First-principles data

PBEsol run on Sc3CuZn3Si2 (P31m) finished: DOS within ~0.4 eV of E_F = 0.317 states/eV per atom
HISS+SOC run on Co2ZrGe2 (Fmmm) finished: DOS within ~0.4 eV of E_F = 0.304 states/eV per atom
PBEsol run on ScZrTiAl (P4/nmm), neutral zirconium-on-titanium antisite (Zr_Ti), 32 atoms per supercell finished: DOS within ~0.4 eV of E_F = 0.990 states/eV per atom
HSE06 run on La6IrCo (R-3), ruthenium substitutional on cobalt (Ru_Co), 1 of 4 replaced finished: DOS within ~0.4 eV of E_F = 0.835 states/eV per atom
PBEsol run on BaSrPd2Ga2 (P-3m1), neutral interstitial barium (Ba_i), 24 atoms per supercell finished: DOS within ~0.4 eV of E_F = 0.632 states/eV per atom
HSE06 run on NiAu6Cu5 (Immm) finished: DOS within ~0.4 eV of E_F = 0.268 states/eV per atom
OFR2 run on NbMo3N4 (P3m1) finished: DOS within ~0.4 eV of E_F = 0.367 states/eV per atom
HSE06 run on V5Mo4 (I4/mmm), neutral molybdenum-on-vanadium antisite (Mo_V) (next to 4 Mo and 4 V), 27 atoms per supercell finished: DOS within ~0.4 eV of E_F = 0.737 states/eV per atom
HSE06 run on Co2Ni2GeSi3 (Pm), neutral silicon monovacancy (V_Si) (next to 4 Co, 2 Ni and 2 Si), 32 atoms per supercell finished: DOS within ~0.4 eV of E_F = 0.219 states/eV per atom
optPBE-vdW run on Ti3Pt2PdZn2Al (Amm2) finished: DOS within ~0.4 eV of E_F = 0.681 states/eV per atom
HISS run on V2GaC (P63/mmc), lead substitutional on gallium (Pb_Ga), 1 of 8 replaced finished: DOS within ~0.4 eV of E_F = 0.391 states/eV per atom
r²SCAN+SOC run on Mg2ScPd2 (P-3m1) finished: DOS within ~0.4 eV of E_F = 0.526 states/eV per atom
r²SCAN run on Sc7Cl12 (R-3), zirconium substitutional on scandium (Zr_Sc) (6-fold site), 1 of 14 replaced finished: DOS within ~0.4 eV of E_F = 0.669 states/eV per atom
PBEsol run on ScCu2Ag3 (Imm2) finished: DOS within ~0.4 eV of E_F = 0.535 states/eV per atom
r²SCAN+D3(BJ)-ATM run on Ti5Nb5Mo2 (C2/m), neutral Ti-on-Nb antisite (next to 4 Nb and 10 Ti), 36-atom cell finished: DOS within ~0.4 eV of E_F = 1.367 states/eV per atom
HSE06 run on β-W, substitutional lithium atom (Li_W) (12-fold site), 1 of 32 replaced finished: DOS within ~0.4 eV of E_F = 0.323 states/eV per atom